With r2SCAN, we obtain for Fe1 V2 in I4/mmm, #139 a computed energy band gap of 0.00 eV. With r²SCAN+rVV10, we obtain for Al2 Bi1 F3 O3 in P31m, #157 an E$_{form}$ of -3.07 eV/atom. With HSE06, we obtain for Cl1 Ga1 H1 P1 in P$\bar{3}$m1, #164 a computed smallest valence-to-conduction band separation at the same k-point of 2.88 eV and a bandgap calculated with spin–orbit coupling (SOC) of 2.84 eV. Calculations on Ac1 Fe1 Mn1 O12 Sr3 Ti2 in I4$_1$/amd, #141 with r2SCAN yield a shear modulus of elasticity of 109 GPa and an elastic modulus of 271 GPa. With HSE06, we obtain for Al1 Cu1 Pd1 S4 Sr1 in I$\bar{4}$, #82 a computed energy band gap of 0.27 eV. Calculations on a (130)-oriented Ni2 Si3 Zr3 surface in Cmcm, #63 (non-spin-polarized) with r2SCAN yield a surface energy of 2.04 J/m². Calculations on N4 Sc1 Zr3 in Pm$\bar{3}$m, #221 with r2SCAN yield a crystal density of 6.55 g/cm^3, a decomposition energy ΔE$_d$ (compound minus competing phases) of 5 meV per atom, an E$_{coh}$ per atom of 7.06 eV/atom and an electronic DOS g(E$_F$) of 0.28 per eV per atom. Calculations on Co3 Ge3 K1 La1 in P4/nmm, #129 with r²SCAN+rVV10 yield an E$_{form}$ of -0.31 eV/atom. With HSE06, we obtain for Be2 Mg1 N2 in P$\bar{3}$m1, #164 a HSE06 minimum same-k energy spacing from the lowest conduction band to the next near the conduction band minimum (up to 5 eV) of 2.10 eV. Calculations on Hf3 O24 Ra1 V8 in P$\bar{1}$, #2 with r²SCAN+U yield a bulk modulus B of 52 GPa. Calculations on Mg4 Nb1 Rh4 Sc1 in Cmmm, #65 with r2SCAN yield an E$_{form}$ of -0.60 eV/atom. Calculations on a (211)-oriented Si1 Ti3 surface in Pm$\bar{3}$m, #221 with r2SCAN yield a workfunction of 3.85 eV. With HSE06, we obtain for Ge7 Sn1 in I$\bar{4}$2m, #121 an E$_{form}$ of 0.03 eV/atom. With r²SCAN+rVV10, we obtain for Al1 In1 P2 in F$\bar{4}$3m, #216 a crystal density of 3.70 g/cm^3, a decomposition energy ΔE$_d$ (compound minus competing phases) of 29 meV per atom and an E$_{coh}$ per atom of 3.88 eV/atom. With r2SCAN, we obtain for Ir3 P2 Pt1 in I4$_1$md, #109 a magnetic moment per atom of 0.00 μ_B/atom. With r2SCAN, we obtain for a (103)-oriented Be1 Ni1 W1 surface in Imma, #74 (non-spin-polarized) a surface energy of 3.32 J/m².